Simulation summary

tetragonal Pd-Ni-Zn compound PdNi₂Zn₃(110) surface (P4/mmm, tetragonal), 7.8 Å thin film
functional: rev-vdW-DF2
remark: doubtful: it includes the strain energy of another functional's geometry
surface energy: 1.7 J/m²

rhombohedral Ge₁₄Sb₂Se₁₉ (R3, rhombohedral), dopants on mutually distant sites
functional: rVV10
remark: doubtful: the cells may differ in a second way, such as a distortion that only some of them made, so their differences needn't come from the stated change
E(pair) − E(isolated defects): -0.517 eV